Computed values

* polar Pca2₁ Hf₀.₅Zr₀.₅O₂ with cation-site Ta and anion-site N fractions of 3.12% and 1.56% respectively, zero external stress, single Zr₁₆Hf₁₅TaO₆₃N SQS cell, concerted ferroelectric switching by O migration across the cation layers via Pbcm: r2SCAN+rVV10 average displacement of the anions with respect to the cations 0.691 Å, effective charge per anion over the polarisation reversal path -2.03 e
* polar o-Hf₀.₅Zr₀.₅O₂ with 12.5% of the cations replaced by La and 3.12% of the O sites left vacant as compensation, zero external stress, single Hf₁₄Zr₁₄La₄O₆₂ SQS cell, concerted ferroelectric switching by O migration across the cation layers via Pbcm: r2SCAN+rVV10 (remark: includes an atom's hop to another site) average displacement of the anions with respect to the cations 0.814 Å, effective charge per anion over the polarisation reversal path -2.01 e
* polar orthorhombic (Pca21) Hf0.25Zr0.75O2, stress-free, one quasi-random Zr24Hf8O64 cell, uniform polarization reversal with oxygen crossing the cation planes, through Pbcm: r2SCAN+rVV10 average displacement of the anions with respect to the cations 0.693 Å, effective charge per anion over the polarisation reversal path -2.03 e
* polar orthorhombic (Pca21) ZrO₂ with Ce on 6.25% of the cation sites, ε = -2% (biaxial), (001) film, Zr₃₀Ce₂O₆₄ SQS supercell, uniform P reversal, oxygen moving across the cation planes via a Pbcm structure: r2SCAN+rVV10 average displacement of the anions with respect to the cations 0.709 Å, effective charge per anion over the polarisation reversal path -1.97 e
* polar orthorhombic (space group No. 29) ZrO₂ co-substituted with Ga (3.12% of cation sites) and Sc (3.12% of cation sites) plus compensating O-site vacancies (1.56% of O sites), zero stress, single Zr₃₀GaScO₆₃ SQS, homogeneous polarization switching via the tetragonal phase: r2SCAN+rVV10 average displacement of the anions with respect to the cations 0.507 Å, effective charge per anion over the polarisation reversal path -1.98 e
* wurtzite GaN with 4.17% Zn and 4.17% Si on the cation sublattice, zero stress, single Ga₄₄Zn₂Si₂N₄₈ SQS, homogeneous polarization switching via the nonpolar h-BN-like phase: r2SCAN+rVV10 average displacement of the anions with respect to the cations 1.275 Å, effective charge per anion over the polarisation reversal path -2.97 e
* wurtzite-type Al₀.₇₅Sc₀.₂₅N containing 8.33 at.% substitutional phosphorus on an anion basis, zero stress, single Al₃₆Sc₁₂P₄N₄₄ SQS, homogeneous polarization switching via the nonpolar h-BN-like phase: r2SCAN+rVV10 average displacement of the anions with respect to the cations 1.035 Å, effective charge per anion over the polarisation reversal path -2.99 e
* Y- and Nb-codoped o-ZrO₂ (Pca2₁), Y at 6.25% and Nb at 6.25% of the cation sublattice, (001)-oriented film at -2% epitaxial strain, biaxial, one Zr₂₈Y₂Nb₂O₆₄ special quasirandom structure, uniform switching in which polar layers become spacers and vice versa: r2SCAN+rVV10 average displacement of the anions with respect to the cations 0.608 Å, effective charge per anion over the polarisation reversal path -2.05 e
* polar orthorhombic (Pca21) HfO2, (001) film at +2% biaxial strain, uniform polarization reversal with the polar and spacer layers swapping roles: r2SCAN+rVV10 average displacement of the anions with respect to the cations 0.530 Å, effective charge per anion over the polarisation reversal path -1.86 e
* polar o-ZrO₂ with 6.25% of the cations replaced by Gd and 1.56% of the O sites left vacant as compensation, ε = -2% (biaxial), (111) film, Zr₃₀Gd₂O₆₃ SQS supercell, uniform P reversal, oxygen moving across the cation planes via a Pbcm structure: r2SCAN+rVV10 (remark: the polar phase is strongly distorted) average displacement of the anions with respect to the cations 0.804 Å, effective charge per anion over the polarisation reversal path -1.99 e
* polar o-HfO₂ with 3.12% of the cations replaced by Ca and 1.56% of the O sites left vacant as compensation, Hf₃₁CaO₆₃ SQS (one configuration), (111) film strained biaxially by +1%, collective polarization reversal, o-t-o path: r2SCAN+rVV10 (remark: the tetragonal structure is no minimum here, so the path may pass by others) average displacement of the anions with respect to the cations 0.518 Å, effective charge per anion over the polarisation reversal path -1.95 e
* polar o-HfO₂ with 6.25% of the cations replaced by Al and 1.56% of the O sites left vacant as compensation, ε = -2% (biaxial), (111) film, Hf₃₀Al₂O₆₃ SQS supercell, uniform P reversal, oxygen moving across the cation planes via a Pbcm structure: r2SCAN+rVV10 (remark: the polar phase is strongly distorted) average displacement of the anions with respect to the cations 0.786 Å, effective charge per anion over the polarisation reversal path -2.02 e
* polar o-Hf₀.₅Zr₀.₅O₂ with 3.12% of the cations replaced by Mg and 1.56% of the O sites left vacant as compensation, Zr₁₆Hf₁₅MgO₆₃ SQS (one configuration), (111) film strained biaxially by -1%, collective polarization reversal, o-t-o path: r2SCAN+rVV10 average displacement of the anions with respect to the cations 0.549 Å, effective charge per anion over the polarisation reversal path -1.96 e
* Y-doped polar orthorhombic (Pca2_1) HfO₂ with Y on 6.25% of cation sites, compensating vacancies on 1.56% and uncompensated vacancies on 1.56% of the O sites, zero external stress, single Hf₃₀Y₂O₆₂ SQS cell, concerted ferroelectric switching by O migration across the cation layers via Pbcm: r2SCAN+rVV10 average displacement of the anions with respect to the cations 0.712 Å, effective charge per anion over the polarisation reversal path -2.03 e
* polar orthorhombic (Pca21) Hf0.5Zr0.5O2 with La on 6.25% of the cation sites and compensating vacancies on 1.56% of the O sites, (111) film at +2% biaxial strain, one quasi-random Hf15Zr15La2O63 cell, uniform polarization reversal with oxygen crossing the cation planes, through Pbcm: r2SCAN+rVV10 average displacement of the anions with respect to the cations 0.750 Å, effective charge per anion over the polarisation reversal path -2.03 e
* wurtzite AlN with substitutional Be (2.08% of cations) and substitutional O (2.08% of anions), zero stress, single Al₄₇BeN₄₇O SQS, homogeneous polarization switching via the nonpolar h-BN-like phase: r2SCAN+rVV10 average displacement of the anions with respect to the cations 1.180 Å, effective charge per anion over the polarisation reversal path -2.94 e
* polar o-ZrO₂ with 6.25% of the cations replaced by Y and 1.56% of the O sites left vacant as compensation, (001)-oriented film at -3% epitaxial strain, biaxial, one Zr₃₀Y₂O₆₃ special quasirandom structure, uniform switching in which polar layers become spacers and vice versa: r2SCAN+rVV10 average displacement of the anions with respect to the cations 0.563 Å, effective charge per anion over the polarisation reversal path -2.08 e
* Ge-doped wurtzite AlN with Ge on 6.25% of cation sites and charge-compensating vacancies on 2.08% of cation sites, zero stress, single Al₄₄Ge₃N₄₈ SQS, homogeneous polarization switching via the nonpolar h-BN-like phase: r2SCAN+rVV10 average displacement of the anions with respect to the cations 1.178 Å, effective charge per anion over the polarisation reversal path -2.97 e
* polar o-Hf₀.₅Zr₀.₅O₂ with 3.12% of the cations replaced by Mg and 1.56% of the O sites left vacant as compensation, zero external stress, single Zr₁₆Hf₁₅MgO₆₃ SQS cell, concerted ferroelectric switching by O migration across the cation layers via Pbcm: r2SCAN+rVV10 average displacement of the anions with respect to the cations 0.703 Å, effective charge per anion over the polarisation reversal path -2.00 e
* polar orthorhombic (space group No. 29) Hf₀.₅Zr₀.₅O₂ co-substituted with Al (6.25% of cation sites) and Ga (6.25% of cation sites) plus compensating O-site vacancies (3.12% of O sites), zero external stress, single Hf₁₄Zr₁₄Al₂Ga₂O₆₂ SQS cell, concerted ferroelectric switching by O migration across the cation layers via Pbcm: r2SCAN+rVV10 (remark: the polar phase is strongly distorted; includes an atom's hop to another site) average displacement of the anions with respect to the cations 0.824 Å, effective charge per anion over the polarisation reversal path -2.01 e
* polar orthorhombic (Pca21) ZrO2 with B on 6.25% of the cation sites and compensating vacancies on 1.56% of the O sites, stress-free, one quasi-random Zr30B2O63 cell, uniform polarization reversal through the tetragonal structure: r2SCAN+rVV10 (remark: the tetragonal structure is distorted) average displacement of the anions with respect to the cations 0.483 Å, effective charge per anion over the polarisation reversal path -2.02 e
* polar orthorhombic (Pca21) Hf0.5Zr0.5O2 with La on 12.5% of the cation sites, Ti on 6.25% of the cation sites and compensating vacancies on 3.12% of the O sites, stress-free, one quasi-random Hf13Zr13La4Ti2O62 cell, uniform polarization reversal with oxygen crossing the cation planes, through Pbcm: r2SCAN+rVV10 (remark: includes an atom's hop to another site) average displacement of the anions with respect to the cations 0.837 Å, effective charge per anion over the polarisation reversal path -2.00 e
* wurtzite Al₀.₆₇Sc₀.₃₃N doped with 16.7% La on the cation sites, film orientation (0001), biaxial strain +2%, one Al₂₄Sc₁₆La₈N₄₈ SQS, switching path: uniform, via layered hexagonal: r2SCAN+rVV10 average displacement of the anions with respect to the cations 0.897 Å, effective charge per anion over the polarisation reversal path -3.08 e
* polar orthorhombic (Pca21) Hf0.5Zr0.5O2 with Al on 6.25% of the cation sites and compensating vacancies on 1.56% of the O sites, stress-free, one quasi-random Hf15Zr15Al2O63 cell, uniform polarization reversal with oxygen crossing the cation planes, through Pbcm: r2SCAN+rVV10 average displacement of the anions with respect to the cations 0.760 Å, effective charge per anion over the polarisation reversal path -2.02 e
* wurtzite AlN with 8.33% Zn and 4.17% Ta on the cation sublattice, zero stress, single Al₄₂Zn₄Ta₂N₄₈ SQS, homogeneous polarization switching via the nonpolar h-BN-like phase: r2SCAN+rVV10 average displacement of the anions with respect to the cations 1.185 Å, effective charge per anion over the polarisation reversal path -2.96 e
* wurtzite AlN with La on 8.33% of the cation sites, (0001) film at 0% biaxial strain, one quasi-random Al44La4N48 cell, uniform polarization reversal through the layered hexagonal structure: r2SCAN+rVV10 average displacement of the anions with respect to the cations 1.189 Å, effective charge per anion over the polarisation reversal path -2.97 e
* polar orthorhombic (Pca21) ZrO2 with Ca on 3.12% of the cation sites and compensating vacancies on 1.56% of the O sites, (001) film at -1% biaxial strain, one quasi-random Zr31CaO63 cell, uniform polarization reversal with oxygen crossing the cation planes, through Pbcm: r2SCAN+rVV10 average displacement of the anions with respect to the cations 0.697 Å, effective charge per anion over the polarisation reversal path -1.97 e
* polar o-ZrO₂ with 3.12% of the cations replaced by Mg and 1.56% of the O sites left vacant as compensation, ε = +1% (biaxial), (001) film, Zr₃₁MgO₆₃ SQS supercell, uniform P reversal, oxygen moving across the cation planes via a Pbcm structure: r2SCAN+rVV10 average displacement of the anions with respect to the cations 0.722 Å, effective charge per anion over the polarisation reversal path -2.02 e
* polar o-ZrO₂ with 3.12% of the cations replaced by Sr and 1.56% of the O sites left vacant as compensation, ε = +1% (biaxial), (111) film, Zr₃₁SrO₆₃ SQS supercell, uniform P reversal, oxygen moving across the cation planes via a Pbcm structure: r2SCAN+rVV10 average displacement of the anions with respect to the cations 0.719 Å, effective charge per anion over the polarisation reversal path -2.01 e
* Ga- and Ta-codoped o-HfO₂ (Pca2₁), Ga at 12.5% and Ta at 12.5% of the cation sublattice, σ = 0, one Hf₂₄Ga₄Ta₄O₆₄ SQS supercell, coherent polarization reversal with polar/spacer layer exchange: r2SCAN+rVV10 average displacement of the anions with respect to the cations 0.466 Å, effective charge per anion over the polarisation reversal path -1.93 e